Calculated properties

Ga₂O₃ (amorphous), Ga atom (with a share of the trapped electrons; neighbours O at 1.88, 1.92 and 2.06 Å; nearest metal Ga at 2.54 Å; 1.38 Å from the defect) at an O vacancy holding one H (charge -1; as H on metal; the missing O was bonded to 3 Ga; nearest metals Ga at 1.4 Å, Ga at 1.5 Å, Ga at 2.6 Å, Ga at 2.8 Å and Ga at 3.4 Å)
functional: LAK ΔSCF on r2SCAN geometries
remark: not checked against measurements; a learned potential made the glass; the structure isn't a minimum in HSE06; metals trap two of the electrons; without the cell's charged background, about 0.2 eV higher per unit of positive charge
XPS chemical shift ΔEb of the Ga 2p level relative to its mean in the defect-free film: -0.39 eV

amorphous multicomponent oxide with In, Ga and Zn cations in a mole ratio of 3:1:1, metal with a share of the trapped electrons at an O vacancy holding one H (charge -1; with two electrons trapped on metals)
functional: HSE06 ΔSCF on r2SCAN geometries
remark: not checked against measurements; a learned potential made the glass; without the cell's charged background, about 0.2 eV higher per unit of positive charge; most sites may ionize in a larger cell; some sites aren't minima in HSE06; some sites include a lasting rearrangement of the glass; most sites are probably less stable than at charge +1
ΔEB(Ga 2p) relative to the Ga average in the defect-free film (mean of 14 sites where the atom is Ga): -0.48 eV
ΔEB(Ga 2p) relative to the Ga average in the defect-free film (minimum of 14 Ga sites): -1.00 eV
shift in Ga 2p core-electron binding energy (ΔCEBE) from the Ga average of the film without defects, maximum of 14 gallium sites: 0.13 eV

commensurately strained Al₀.₂₅Ga₀.₇₅N on (0001) GaN, Ga atom (bonded to 4 N at 1.95 to 1.96 Å; 3.4 Å from the defect's centre; 4.2 Å into the Al0.25Ga0.75N from the interface at the Ga face (0001) of GaN) (the lower in binding energy of 2 such) at interstitial H (charge +1; 5.3 Å into the Al0.25Ga0.75N from the interface at the Ga face (0001) of GaN) in a stack
functional: PBEsol ΔSCF on HSE06 geometries
remark: atoms' shifts narrowly missed their lab check; one small model of the interface; the alloy is an ordered stand-in
XPS binding-energy shift of Ga 2p from the same atom's defect-free value: 0.29 eV
Ga 2p core-level shift in the initial-state approximation, with respect to the same atom in the absence of the defect: 0.28 eV
final-state term of ΔEB(Ga 2p) relative to the same atom in the defect-free model: 0.01 eV

amorphous In-Ga-Zn oxide (In:Ga:Zn = 1:4:1), Ga atom (with a share of the trapped electrons; neighbours O at 1.96, 2.05, 2.05 and 2.16 Å; nearest metal Ga at 2.88 Å; 1.78 Å from the defect) at an O vacancy (charge 0; the missing O was bonded to 1 In and 2 Ga; nearest metals Ga at 1.8 Å, In at 1.8 Å, Ga at 2.6 Å, Ga at 3.3 Å and Ga at 3.3 Å)
functional: HSE06 ΔSCF on r2SCAN geometries
remark: not checked against measurements; a learned potential made the glass
XPS chemical shift ΔEb of the Ga 2p level relative to its mean in the defect-free film: -0.42 eV

alpha-Al₂O₃, Ga-Ga pair (GaAl–GaAl), charge 0, atom: Ga with 6 O at 1.90 to 2.05 Å, part of the defect
functional: r2SCAN ΔSCF
remark: such values missed their lab check, which had only other elements
Ga 2p XPS chemical shift vs. Ga on the Al site (q = 0): -0.06 eV
initial-state contribution to the Ga 2p core-level shift relative to substitutional Ga on the Al site in charge state 0: -0.06 eV
core-hole screening contribution to the Ga 2p binding-energy shift with respect to substitutional Ga_Al with charge 0: 0.00 eV

amorphous Ga-Zn oxide (Ga:Zn = 2:1), Ga atom (with a share of the trapped electrons; neighbours O at 1.89, 1.91 and 1.94 Å; nearest metal Ga at 2.72 Å; 1.71 Å from the defect) at an O vacancy (charge 0; the missing O was bonded to 2 Ga and 1 Zn; nearest metals Ga at 1.5 Å, Ga at 1.7 Å, Zn at 2.6 Å, Zn at 3.2 Å and Ga at 3.6 Å)
functional: r2SCAN ΔSCF
remark: not checked against measurements; a learned potential made the glass
XPS chemical shift ΔEb of the Ga 2p level relative to its mean in the defect-free film: -0.04 eV

amorphous multicomponent oxide with In, Ga and Zn cations in a mole ratio of 2:3:1, Ga atom (with a share of the trapped electrons; neighbours O at 1.87, 1.89 and 1.93 Å; nearest metal In at 2.69 Å; 1.6 Å from the defect) at an O vacancy (charge 0; the missing O was bonded to 1 In and 2 Ga; nearest metals Ga at 1.6 Å, In at 1.7 Å, Ga at 2.8 Å, Ga at 3.2 Å and Ga at 3.6 Å)
functional: LAK ΔSCF on r2SCAN geometries
remark: not checked against measurements; a learned potential made the glass; includes a lasting rearrangement of the glass
XPS chemical shift ΔEb of the Ga 2p level relative to its mean in the defect-free film: -0.34 eV

amorphous Ga-Zn oxide (Ga:Zn = 5:1), Ga atom (neighbours O at 1.84, 1.84 and 1.87 Å; H at 1.60 Å; nearest metal Zn at 2.97 Å; 1.6 Å from the defect) at an O vacancy holding one H (charge +1; as H on metal; the missing O was bonded to 3 Ga; nearest metals Ga at 1.9 Å, Ga at 2.0 Å, Ga at 2.3 Å, Ga at 3.4 Å and Ga at 3.4 Å)
functional: r2SCAN ΔSCF
remark: not checked against measurements; a learned potential made the glass; without the cell's charged background, about 0.2 eV higher per unit of positive charge
XPS chemical shift ΔEb of the Ga 2p level relative to its mean in the defect-free film: 0.25 eV